Calculated properties

gaseous PH(CF3), name: hydrido(trifluoromethyl)phosphorus / ωB97X-D3(BJ) / phosphorus–hydrogen distance 1.418 angstrom / phosphorus–carbon distance 1.879 angstrom / angle subtended at P by C and H 91 degrees
gaseous PH2(iPr), name: isopropylphosphine / ωB97X-D3(BJ) / P–H distance (center to ligand) 1.420 angstrom / P–C distance (center to ligand) 1.857 angstrom / C-P-H bond angle (min.) 97 degrees / largest C–P–H bond angle 98 degrees / bond angle ∠(H–P–H) 94 degrees